Calculated properties

At the DFT-r2SCAN level, FePt2Au [P4/mmm] shows a sizes of spin moments (with spin-orbit coupling, Fe) of 3.41 μB, a sizes of spin moments (with spin-orbit coupling, Pt) of 0.36 μB and a net spin moment (with spin-orbit coupling) of 4.03 μB per formula unit.